Task: estimate the r2SCAN+rVV10 result for the reaction Ge-Se + H2 → Ge-H + H-Se of one molecule with one Ge-Se bond in vitreous GeSe2 (product of attack on Ge with 2 Se ligands, at one bond of length 2.56 Å selected for a low TS, leaving Se attached to 2 Ge at 111° relative to the bond) (remark: a learned potential made the glass; other bonds change too).
Answer: distance from the attacked Ge to the leaving Se 4.33 Å, distance from the attacked Ge to the molecule's attacking H 1.60 Å, distance from the molecule's attacking H to the transferred H 1.93 Å and distance from the leaving Se to the transferred H 1.49 Å